Simulation summary

Compound, Space group, System, Theory, Result
tetragonal VRh₃Ga₂(110), "P4/mmm, No. 123", 4.0 Å slab, DFT (PBEsol), density of states within about 0.2 eV of the Fermi level 0.994 states/eV per atom
rhombohedral Ba₂SeTe(112̄0), "R3̄m, No. 166", 14.3 Å slab, SevenNet-l3i5 (machine-learned potential), surface energy 0.47 J/m2
hexagonal TiCo₆Sn₆(101̄1), "P6/mmm, No. 191", 4.0 Å slab, DFT (PBEsol), work function 4.50 eV
Sr2Ta2O7, C2/m, -, r2SCAN+D3(BJ), formation energy -3.23 eV/atom